Computed values

(110) face-centered cubic titanium surface, 8.6 Å film; MEAM (force field); surface energy γ 2.27 J/m²; vs experiment: Ti (phase not stated): mean surface energy 1.69 J/m² (at melting point)
(001) B20 nickel monosilicide surface, 6.7 Å film; PBEsol; surface energy γ 1.11 J/m²
(0001) hcp ruthenium metal surface (space group P63/mmc), 17.2 Å film; PBEsol; surface energy γ 3.05 J/m²
(100) LaNiAlSb surface (space group Pmn21), 8.5 Å film; SevenNet-l3i5 (machine-learned potential); surface energy γ 0.73 J/m²
(10-10) Mg2CdO3 surface (space group P-3m1), 10.6 Å film; r2SCAN (remark: doubtful: it includes the strain energy of another functional's geometry); surface energy γ 2.73 J/m²
(11-20) InGaPAs surface (space group R3m), 8.1 Å film; LDA; surface energy γ 0.65 J/m²
(001) Pd4Se surface (space group P-421c), 11.3 Å film; PBE (remark: doubtful: it includes the strain energy of another functional's geometry); surface energy γ 1.06 J/m²
Li2SnN2 (space group P-3m1), (11-20) surface, 4.9 Å film; PET-MAD-S 1.6 (machine-learned potential); surface energy γ 1.63 J/m²
(100) CaMoS2Cl surface (space group I-4m2), 7.6 Å film; LDA; surface energy γ 0.40 J/m²
(110) YPbPS surface (space group P4/mmm), 11.6 Å film; PBE; surface energy γ 0.43 J/m²
(11-20) scandium aluminate surface (space group R3c), 5.1 Å film; PBE; surface energy γ 1.33 J/m²
ScAl2In3N6 (space group C2/m), (010) surface, 4.7 Å film; PET-MAD-S 1.6 (machine-learned potential); surface energy γ 2.57 J/m²
(100) ordered TiSe0.5S0.5 surface (space group Imm2), 8.2 Å film; rVV10 (remark: doubtful: it includes the strain energy of another functional's geometry); surface energy γ 1.55 J/m²
(11-20) AlB2-type hafnium diboride surface, 9.4 Å film; PET-OMAD-S (machine-learned potential); surface energy γ 3.43 J/m²
(100) rutile-type zirconium dioxide surface (space group P42/mnm), 4.9 Å film; MACE-MPA-0+D3(BJ) (machine-learned potential); surface energy γ 1.21 J/m²; vs experiment: ZrO2 (amorphous): mean surface energy 0.5 J/m² (surface in air, drop solution calorimetry)
(11-20) ordered Cd0.25Zn0.75O surface (space group P3m1), 8.4 Å film; LDA (remark: doubtful: it includes the strain energy of another functional's geometry); surface energy γ 0.97 J/m²
AgSi4 (space group Fmmm), (100) surface, 9.8 Å film; vdW-DF-cx (remark: doubtful: it includes the strain energy of another functional's geometry); surface energy γ 0.58 J/m²
WGe2 (space group I4/mmm), (001) surface, 12.3 Å film; PET-OMat-S (machine-learned potential); surface energy γ 1.30 J/m²
(10-10) MgZn5O6 surface (space group P31m), 14.8 Å film; PBE+D3(BJ) (remark: doubtful: it includes the strain energy of another functional's geometry); surface energy γ 1.20 J/m²
(100) rutile vanadium dioxide surface, 11.3 Å film; LDA; surface energy γ 0.99 J/m²
(10-10) wurtzite zinc(II) oxide surface (space group P63mc), 8.5 Å film; optB88-vdW; surface energy γ 1.31 J/m²
(10-10) InGaS3 surface (space group R32), 7.4 Å film; PBE+D4 (remark: doubtful: it includes the strain energy of another functional's geometry); surface energy γ 0.31 J/m²
(11-20) CaAl2PbSi surface (space group P3m1), 8.7 Å film; PBE+D3(BJ) (remark: doubtful: it includes the strain energy of another functional's geometry); surface energy γ 0.80 J/m²
(010) indium(III) oxide surface (space group Pbcn), 8.3 Å film; SevenNet-0 (machine-learned potential); surface energy γ 1.12 J/m²
(0001) Mn3Sn surface (space group P63/mmc), 4.3 Å film; CHGNet 0.3.0 (machine-learned potential); surface energy γ 1.20 J/m²
(100) Ti4CN surface (space group Cmmm), 7.1 Å film; PET-MAD-S 1.6 (machine-learned potential); surface energy γ 2.69 J/m²
(010) HgP4 surface (space group P21/c), 13.0 Å film; r2SCAN+rVV10; surface energy γ 0.85 J/m²
(110) PtNiSi2 surface (space group Pmc21), 9.0 Å film; LDA (remark: doubtful: it includes the strain energy of another functional's geometry); surface energy γ 1.62 J/m²
Ga3Al2PSb4 (space group Imm2), (100) surface, 4.2 Å film; PBEsol; surface energy γ 0.53 J/m²
(110) FeCoB surface (space group Fmmm), 5.3 Å film; PBEsol; surface energy γ 3.03 J/m²
(100) In6Al surface (space group C2/m), 11.7 Å film; PET-MAD-S 1.6 (machine-learned potential); surface energy γ 0.35 J/m²
ZnSiCl6 (space group R-3), (10-10) surface, 5.3 Å film; SCAN (remark: doubtful: it includes the strain energy of another functional's geometry); surface energy γ -0.23 J/m²